Computed values

Calculations on In$_2$Mg$_2$Pd$_3$ [R-3m] with DFT (r2SCAN) yield a field gradient Vzz (Mg) of -1.30 ×10²¹ V/m², a field gradient's asymmetry (Mg) of 0.00, a quadrupole coupling size (Mg) of 6.26 MHz, a highest NQR line (Mg) of 1.88 MHz, a field gradient Vzz (In) of 12.1 ×10²¹ V/m² and a field gradient's asymmetry (In) of 0.00.